| Crystal | Case | Method | Remark | ¹⁷O NMR quadrupolar coupling parameter C_Q [MHz] |
|---|---|---|---|---|
| amorphous oxide of In and Ga in the atomic ratio 1:5 | O atom (bonded to 3 Ga at 1.85 to 1.87 Å) (the higher in coupling of 2 such), pristine, quenched model 3 | LAK on r²SCAN geometries | such values missed their lab check; a learned potential made the glass | 6.63 |